We ran r²SCAN+U on a neutral vacant oxygen site in Bi2MnO6 (#149) and found that its change in total supercell magnetisation on introducing a vacancy is 0.00 μ_B. When a neutral vacant sulfur site in HfS3Tl2 (#11) is calculated with r²SCAN+rVV10, the change in total supercell magnetisation on introducing a vacancy is 0.00 μ_B. When a neutral vacant silicon site in kyanite (Al2O5Si) is calculated with r2SCAN, the change in total supercell magnetisation on introducing a vacancy is 0.00 μ_B. We ran r²SCAN+rVV10 on a neutral Cd vacancy in Cs2CdS2 (Ibam) and found that its change in total supercell magnetisation on introducing a vacancy is 0.00 μ_B. We ran r2SCAN on a neutral vacant oxygen site in O9Si2V2 (#8) and found that its change in total supercell magnetisation on introducing a vacancy is 2 μ_B. We ran r2SCAN on a neutral Zn vacancy in Pt5Cu3Zn2 (R-3m) and found that its change in total supercell magnetisation on introducing a vacancy is 0.00 μ_B. When a neutral vacant oxygen site in strontium aluminum niobate (#166) is calculated with r2SCAN, the change in total supercell magnetisation on introducing a vacancy is 0.00 μ_B. We ran r²SCAN+rVV10 on a neutral vacant sulfur site in NbS8TaW2 (#25) and found that its change in total supercell magnetisation on introducing a vacancy is 0.00 μ_B. When a neutral vacant zinc site in wurtzite zinc sulfide is calculated with r2SCAN, the change in total supercell magnetisation on introducing a vacancy is 1.23 μ_B. We ran r2SCAN on a neutral vacant silicon site in B2BaO8Si2 (#62) and found that its change in total supercell magnetisation on introducing a vacancy is 0.00 μ_B. We ran r²SCAN+rVV10 on a neutral vacant sulfur site in S3Tl2Zr (#11) and found that its change in total supercell magnetisation on introducing a vacancy is 0.00 μ_B. When a neutral vacant oxygen site in barium aluminum tantalate (#225) is calculated with r2SCAN, the change in total supercell magnetisation on introducing a vacancy is 0.00 μ_B. We ran r2SCAN on a neutral vacant silver site in Ag2O5Si2 (#7) and found that its change in total supercell magnetisation on introducing a vacancy is 1 μ_B. We ran r²SCAN+U on a neutral O vacancy in NiMn3O8 (P4332) and found that its change in total supercell magnetisation on introducing a vacancy is 0.00 μ_B. When a neutral vacant selenium site in Chevrel-phase Mo6Se8Sn is calculated with r²SCAN+rVV10, the change in total supercell magnetisation on introducing a vacancy is 0.00 μ_B. When a neutral vacant oxygen site in Ca2GaO6Pa (#14) is calculated with r2SCAN, the change in total supercell magnetisation on introducing a vacancy is 0.00 μ_B. When a neutral Se vacancy in Cu3VSe4 (P-43m) is calculated with r²SCAN+rVV10, the change in total supercell magnetisation on introducing a vacancy is 0.00 μ_B. When a neutral vacant oxygen site in BiMn2O6 (#162) is calculated with r2SCAN, the change in total supercell magnetisation on introducing a vacancy is 0.87 μ_B. When a neutral O vacancy in ZnGa2O4 (R3m) is calculated with r2SCAN, the change in total supercell magnetisation on introducing a vacancy is 0.00 μ_B. When a neutral vacant selenium site in CuSe2Y (#156) is calculated with r2SCAN, the change in total supercell magnetisation on introducing a vacancy is 0.00 μ_B. We ran r2SCAN on a neutral vacant oxygen site in calcium ferrate(IV) (#74) and found that its change in total supercell magnetisation on introducing a vacancy is 1.64 μ_B. When a neutral vacant oxygen site in hexagonal GaInO3 (#194) is calculated with r2SCAN, the change in total supercell magnetisation on introducing a vacancy is 0.00 μ_B. We ran r²SCAN+U on a neutral vacant oxygen site in NaO6TeV (#46) and found that its change in total supercell magnetisation on introducing a vacancy is 0.00 μ_B. When a neutral vacant titanium site in Pt3Ti (#59) is calculated with r2SCAN, the change in total supercell magnetisation on introducing a vacancy is 0.00 μ_B. When a neutral vacant nitrogen site in BLaN2 (#167) is calculated with r2SCAN, the change in total supercell magnetisation on introducing a vacancy is 0.00 μ_B. When a neutral Se vacancy in RuMo2Se4 (P-1) is calculated with r²SCAN+rVV10, the change in total supercell magnetisation on introducing a vacancy is 0.00 μ_B. When a neutral vacant silver site in AgAuS2 (#12) is calculated with r2SCAN, the change in total supercell magnetisation on introducing a vacancy is 0.00 μ_B. When a neutral vacant silicon site in BaHfO9Si3 (#188) is calculated with r2SCAN, the change in total supercell magnetisation on introducing a vacancy is 0.00 μ_B. We ran r2SCAN on a neutral vacant oxygen site in dolomite-type B2MgO6Sn and found that its change in total supercell magnetisation on introducing a vacancy is 0.00 μ_B. We ran r2SCAN on a neutral Si vacancy in LiSi5BO12 (P1) and found that its change in total supercell magnetisation on introducing a vacancy is 0.00 μ_B. We ran r2SCAN on a neutral O vacancy in NaBiO3 (R3c) and found that its change in total supercell magnetisation on introducing a vacancy is 0.00 μ_B. When a neutral O vacancy in Sn(TeO3)2 (P-3) is calculated with r2SCAN, the change in total supercell magnetisation on introducing a vacancy is 0.00 μ_B.